First-principles data

## ReVW2S8 (Pmm2, orthorhombic), P_S center (site 4 of 4), sublattice concentration 1/16
rVV10 results
ΔE_sub: 1.66 eV

## Al8Mo2Ti (Cm, monoclinic), Ta_Ti center, sublattice concentration 1/5
HSE results
ΔE_sub: 0.09 eV

## trigonal GeSb4Te7, Ti_Ge center, sublattice concentration 1/4
r2SCAN+rVV10 results
remark: doubtful
ΔE_sub: -1.00 eV

## IrMg3O6 (R-3, rhombohedral), Os_Ir center (site 2 of 2), sublattice concentration 1/4
r²SCAN results
remark: not the ground state
ΔE_sub: -1.41 eV

## Ru2BaAsP (I4mm, tetragonal), Ge_As center, sublattice concentration 1/5
GGA-PBEsol results
ΔE_sub: 0.57 eV

## Al3Ga4CuLa2 (C222, orthorhombic), Ni_Al center (5-fold site), sublattice concentration 1/9
HSE results
ΔE_sub: -0.93 eV

## ZnScMg2 (P4mm, tetragonal), Al_Zn center, sublattice concentration 1/8
GGA-PBEsol results
ΔE_sub: 0.09 eV

## YFe2Ge2 (I4/mmm), Ru substituting for Fe, 1 in 10
vdW-DF2 results
remark: doubtful: it includes the strain energy of another functional's geometry
ΔE_sub: -0.36 eV

## 211 MAX phase AlTa2C, Sb_Ta center, sublattice concentration 1/16
r²SCAN results
ΔE_sub: 5.27 eV

## W3V2C2N3 (P3m1, trigonal), O_N center (next to 6 W), sublattice concentration 1/12
r²SCAN results
ΔE_sub: 0.33 eV

## HgBeGeSe4 (I-4, tetragonal), Sb_Ge center, sublattice concentration 1/5
r2SCAN+D3(BJ) results
remark: doubtful: it includes the strain energy of another functional's geometry
ΔE_sub: 1.32 eV

## ordered Hf1.5Zr0.5N (P-3m1, trigonal), O_N center (next to 6 Hf), sublattice concentration 1/12
optPBE-vdW results
ΔE_sub: -1.58 eV